Rh2Pt3 (I4/mmm), (101) surface, 8.1 Å film | r²SCAN | work function φ 5.04 eV
ordered Hf0.5Zr0.5S1.25Te0.75, sheet | HSE | work function φ 5.09 eV
Zr3GeO (Cmcm), (100) surface, 7.0 Å film | DFT-LDA | work function φ 3.44 eV
Co5Ni (P-62m), (10-10) surface, 7.4 Å film | r2SCAN+rVV10 | work function φ 4.48 eV